Tl2Se3 (C2/c), (001) surface, ending in half a plane of Se over Se and Tl, from the bulk band edges
functional: hybrid DFT (HSE06)
CBM depth below vacuum: 3.81 eV

monoclinic Na$_{2}$SrMg(PO$_{4}$)$_{2}$(001) surface (C2/c, no. 15), outermost layer a half layer of Sr, subsurface O, from the bulk band edges
functional: DFT (r2SCAN)
CBM depth below vacuum: -0.13 eV